{"formula": "Mn2FeCo", "sg": "I4/mmm", "case": "(100) slab, t_film = 5.2 Å", "xc": "PBEsol", "remark": "doubtful", "nearest-neighbor distance averaged over all atoms [Å]": 2.415, "extent of the slab's atomic coordinates along the surface normal [Å]": 3.564, "shortest interatomic distance d_min [Å]": 2.393}
{"formula": "IrSF", "case": "point defect Pb_{Ir} in a sheet, on 1 of 12 sublattice sites", "xc": "HSE12s", "remark": "doubtful", "CBM depth below vacuum [eV]": 5.8}